Calculated properties

According to ωB97M-V//ωB97X-D3(BJ), the oxidative addition reaction Ru(CH$_{2}$CHCHCH$_{2}$)(CO)$_{2}$ + SiH$_{2}$Cl$_{2}$ → Ru(CH$_{2}$CHCHCH$_{2}$)(SiH$_{2}$Cl)Cl(CO)$_{2}$ in the gas phase (remark: this method missed its lab check on transition metals' reaction enthalpies) has a Δ$_{r}$G(100 °C, 1 bar) of 1.3 kJ/mol, a Δ$_{r}$G(200 °C, 1 bar) of 19.0 kJ/mol, a Δ$_{r}$G(300 °C, 1 bar) of 36.5 kJ/mol and a Δ$_{r}$G(400 °C, 1 bar) of 53.8 kJ/mol. According to ωB97M-V//ωB97X-D3(BJ), the reaction Pt(CH3C5H4)(CH3)3 + BCl$_{3}$ → PtCl(CH3C5H4)(CH3)2 + BCl$_{2}$CH$_{3}$ in the gas phase (remark: not checked against measurements) has a Δ$_{r}$G(100 °C, 1 bar) of -19.4 kJ/mol, a Δ$_{r}$G(200 °C, 1 bar) of -20.6 kJ/mol, a Δ$_{r}$G(300 °C, 1 bar) of -21.8 kJ/mol and a Δ$_{r}$G(400 °C, 1 bar) of -23.0 kJ/mol.